Calculated properties

Task: estimate the PBE result for the (001) γ-lithium aluminate surface (d_slab = 6.3 Å) (remark: doubtful: it includes the strain energy of another functional's geometry).
Answer: surface energy 1.62 J m-2

Task: estimate the PET-MAD-S 1.6 (machine-learned potential) result for the (110) surface of AuAlGa (F-43m) (8.5 Å film).
Answer: surface energy 1.09 J m-2